Compound & System & Theory & Remark & d$_{min}$(S_ads-Ir_surf) [Å] \\
\hline
H$_{2}$S adsorbed on the clean Ir(111) surface & adsorbed without dissociation, 0.98/nm² & RPBE & at best metastable, as a reacted form is lower in r2SCAN+rVV10 & 2.36 \\